Simulation summary

With CHGNet 0.3.0 (machine-learned potential), we obtain for Y2Se3 [P-3m1] (+2.25% shear deformation between [1-100] and [0001]) an energy relative to the unstrained cell of 0.834 meV/atom and a shear stress of 0.452 GPa.
Calculations on kesterite SnZnCu2S4 (uniaxially strained by -3.6% along [110]) with r2SCAN yield an energy relative to the unstrained cell of 7.529 meV/atom and a uniaxial stress, positive in tension of -3.267 GPa.
Calculations on inverse perovskite SnSr3O (+3% shear deformation between [110] and [001]) with WC yield an energy relative to the unstrained cell of 3.028 meV/atom and a shear stress of 1.228 GPa.
Calculations on Zn3HgCdSe5 [Imm2] (+2% (001) biaxial strain) with Stillinger-Weber (force field) yield an energy relative to the unstrained cell of 5.886 meV/atom and a mean in-plane stress, positive in tension of 1.872 GPa.
With MACE-MPA-0 (machine-learned potential), we obtain for Ag [Fm-3m] (+0.75% biaxial strain in the (111) plane) an energy relative to the unstrained cell of 0.889 meV/atom and a mean in-plane stress, positive in tension of 1.030 GPa.
With PBEsol, we obtain for PbGeSi4N8 [I-4] (+1.5% shear deformation between [100] and [001]) an energy relative to the unstrained cell of 1.023 meV/atom and a shear stress of 2.117 GPa.
Calculations on CuRh4Sc5 [P4/mmm] (+1.5% shear deformation between [100] and [001]) with MACE-MPA-0 (machine-learned potential) yield an energy relative to the unstrained cell of 0.590 meV/atom and a shear stress of 0.746 GPa.
With MACE-MPA-0 (machine-learned potential), we obtain for CuAgO2 [P21/c] (+5.4% shear deformation between [100] and [010]) an energy relative to the unstrained cell of 3.955 meV/atom and a shear stress of 1.896 GPa.
Calculations on α-GeSe [Pnma] (+3% biaxial strain in the (001) plane, other dimensions held) with rev-vdW-DF2 yield an energy relative to the unstrained cell of 8.262 meV/atom and a mean in-plane stress, positive in tension of 1.801 GPa.
Calculations on C49 ZrSi2 (uniaxially strained by +1.5% along [100]) with r2SCAN yield an energy relative to the unstrained cell of 2.419 meV/atom and a uniaxial stress, positive in tension of 3.068 GPa.
With rev-vdW-DF2, we obtain for α-Bi2Se3 (+1% [11-20] uniaxial strain, lateral dimensions fixed) an energy relative to the unstrained cell of 0.696 meV/atom and a uniaxial stress, positive in tension of 0.805 GPa.
With PET-MAD-S 1.6 (machine-learned potential), we obtain for Sr4Zr3O10 [I4/mmm] (+2% uniaxial strain along [110], other dimensions held) an energy relative to the unstrained cell of 4.435 meV/atom and a uniaxial stress, positive in tension of 4.701 GPa.
With non-SCC DFTB (tight binding), we obtain for coesite (SiO2) (-2.4% [001] uniaxial strain, lateral dimensions fixed) an energy relative to the unstrained cell of 2.951 meV/atom and a uniaxial stress, positive in tension of -3.425 GPa.
Calculations on Li2Ba2SbBi [P-6m2] (+3% shear deformation between [0001] and [11-20]) with PET-MAD-S 1.6 (machine-learned potential) yield an energy relative to the unstrained cell of 2.169 meV/atom and a shear stress of 0.716 GPa.
With Tersoff (force field), we obtain for ordered Ge0.875Si0.125 [P-4m2] (-2.4% (001) biaxial strain) an energy relative to the unstrained cell of 12.84 meV/atom and a mean in-plane stress, positive in tension of -3.941 GPa.
Calculations on SnY4Te4 [C2/m] (-0.75% (100) biaxial strain) with MACE-MPA-0 (machine-learned potential) yield an energy relative to the unstrained cell of 0.798 meV/atom and a mean in-plane stress, positive in tension of -0.520 GPa.
With GFN1-xTB (tight binding), we obtain for In6PAs5 [C222] (+3% (100) biaxial strain) an energy relative to the unstrained cell of 7.131 meV/atom and a mean in-plane stress, positive in tension of 1.356 GPa.
Calculations on Ca8Co [Fm-3m] (-1.5% uniaxial strain along [110]) with GAM yield an energy relative to the unstrained cell of 0.673 meV/atom and a uniaxial stress, positive in tension of -0.501 GPa.
Calculations on Ga2In5PSb6 [R3m] (+2% (0001) biaxial strain) with PBEsol yield an energy relative to the unstrained cell of 7.127 meV/atom and a mean in-plane stress, positive in tension of 1.786 GPa.
Calculations on Sb4S3 [R-3m] (+1% (0001) biaxial strain) with r2SCAN+rVV10 yield an energy relative to the unstrained cell of 1.237 meV/atom and a mean in-plane stress, positive in tension of 0.793 GPa.
With PET-OMAD-S (machine-learned potential), we obtain for LiCu2Au [I-4m2] (under biaxial strain of +2.4% in the (110) plane, other dimensions fixed) an energy relative to the unstrained cell of 10.66 meV/atom and a mean in-plane stress, positive in tension of 5.268 GPa.
With r2SCAN, we obtain for TiZrHf2N4 [C2/m] (+3% (100) biaxial strain) (remark: doubtful) an energy relative to the unstrained cell of 29.89 meV/atom.
With MACE-MPA-0 (machine-learned potential), we obtain for CoPtO2 [R-3m] (+1.12% shear deformation between [1-100] and [0001]) an energy relative to the unstrained cell of 0.221 meV/atom and a shear stress of 0.575 GPa.
With PET-OMAD-S (machine-learned potential), we obtain for A15 PtTi3 (+2.25% shear deformation between [110] and [001]) an energy relative to the unstrained cell of 1.884 meV/atom and a shear stress of 1.725 GPa.
With PET-OMat-S (machine-learned potential), we obtain for TaRuPb2O6 [P4/mmm] (+1% (110) biaxial strain) an energy relative to the unstrained cell of 1.984 meV/atom and a mean in-plane stress, positive in tension of 2.409 GPa.
With PBEsol, we obtain for Ba2La2Cu2Se3S3 [Pm] (+4.5% biaxial strain in the (001) plane, other dimensions held) an energy relative to the unstrained cell of 36.44 meV/atom and a mean in-plane stress, positive in tension of 4.330 GPa.
With SevenNet-l3i5+D3(BJ) (machine-learned potential), we obtain for NbAlBa2O6 [Fm-3m] (under biaxial strain of +2% in the (111) plane, other dimensions fixed) an energy relative to the unstrained cell of 12.64 meV/atom and a mean in-plane stress, positive in tension of 7.492 GPa.
With PET-OMat-S+D3(BJ) (machine-learned potential), we obtain for Sn3Hf2S4Se6 [P3m1] (under biaxial strain of +1.5% in the (0001) plane, other dimensions fixed) an energy relative to the unstrained cell of 4.761 meV/atom and a mean in-plane stress, positive in tension of 2.040 GPa.
Calculations on Hg3Zn3SSe5 [P3m1] (+3.6% biaxial strain in the (0001) plane) with r2SCAN yield an energy relative to the unstrained cell of 18.48 meV/atom and a mean in-plane stress, positive in tension of 3.137 GPa.
Calculations on FeCrNa6Si2C2O14 [Pm] (+2.25% shear deformation between [010] and [100]) with MACE-MPA-0 (machine-learned potential) (remark: not the ground state) yield an energy relative to the unstrained cell of 0.589 meV/atom and a shear stress of 0.693 GPa.
With MACE-MPA-0 (machine-learned potential), we obtain for BeMgSi2As4 [I-4] (-3% (001) biaxial strain) an energy relative to the unstrained cell of 10.84 meV/atom and a mean in-plane stress, positive in tension of -2.644 GPa.
With PET-OMat-S (machine-learned potential), we obtain for PbSnCd2PAs3 [P1] (+1% (001) biaxial strain) an energy relative to the unstrained cell of 1.062 meV/atom and a mean in-plane stress, positive in tension of 0.565 GPa.